HSE06 hybrid DFT run on Gd3MnAlS7 (P63) finished: calculated minimum direct band gap = 2.89 eV
r2SCAN meta-GGA run on SrMo6S8 (R-3) finished: colour parameter L* = 72, a* = -5, CIE 1976 b* coordinate = 4, chroma C* = 7
r2SCAN meta-GGA run on La2AuO2 (I4/mmm) finished: n(O 2p) per atom summed over filled states = 4.7, barycentre of the filled part of the O 2p band referenced to the Fermi energy = -4.86 eV
r2SCAN meta-GGA run on RhZnIn (No. 189) finished: n(Rh 4d) per atom summed over filled states = 8.7, barycentre of the filled part of the Rh 4d band referenced to the Fermi energy = -2.33 eV, n(Zn 3d) per atom summed over filled states = 10, barycentre of the filled part of the Zn 3d band referenced to the Fermi energy = -7.37 eV, n(In 5s) per atom summed over filled states = 1.2, barycentre of the filled part of the In 5s band referenced to the Fermi energy = -6.11 eV
r2SCAN meta-GGA run on NbRuAs (F-43m) finished: Bader volume averaged over Nb sites = 14.5 Å3, Bader volume averaged over Ru sites = 18.1 Å3, Bader volume averaged over As sites = 19.6 Å3
r2SCAN meta-GGA run on Sr2Ga3Ge (Fmmm) finished: elastic stiffness constant C11 = 142 GPa, elastic stiffness constant C12 = 11.1 GPa, elastic stiffness constant C13 = 28.5 GPa, elastic stiffness constant C22 = 89.2 GPa, elastic stiffness constant C23 = 11.8 GPa, elastic stiffness constant C33 = 143 GPa
r2SCAN meta-GGA run on Ti4Ir7Si6 (No. 229) finished: density of states at the Fermi level with spin-orbit coupling = 0.29 per eV per atom, cohesive energy with SOC = 6.27 eV per atom
r2SCAN meta-GGA run on Na2PbV2O7 (No. 155) finished: average net Bader charge per Na atom = 0.90 e, average net Bader charge per Pb atom = 1.52 e, average net Bader charge per V atom = 2.25 e, average net Bader charge per O atom = -1.12 e